r2SCAN predicts that Pb_Y in CaY₂O₄ (Fd3̄m) (sublattice concentration 1/16) has a lattice constant a of 9.616 Å, a mean dopant-site bond length (CN = 6) of 2.382 Å and a relative change in volume per atom of 0.471 %.

HSE06 gives the (110) surface of RhPtGe (F-43m) (6.1 Å film) a density of states within about 0.2 eV of the Fermi energy of 0.522 states/eV per atom.

SevenNet-0 (machine-learned potential) gives Vac_P⁰ in In₃PAs₂ (P6₃mc) (36-atom cell, μi = μi(pure element)) a defect formation energy of 1.55 eV.

MACE-MPA-0 (machine-learned potential) gives BaCaZn4O6 (C2/m) a Debye temperature (elastic) of 429.6 K.